Simulation summary

| Crystal | Space group | Theory | Enthalpy of formation [eV per atom] |
|---|---|---|---|
| Co2NiSi6 | P-3m1, trigonal | DFT (PBEsol) | -0.6 |
| Mg7La | P4/mmm, tetragonal | SevenNet-l3i5 (machine-learned potential) | 0.0 |